Computed values

| compound | space group | method | calculated VBM–CBM gap [eV] |
|---|---|---|---|
| Zn3SeTe2 | P3m1 | GW (G0W0 from LDA) | 1.2 |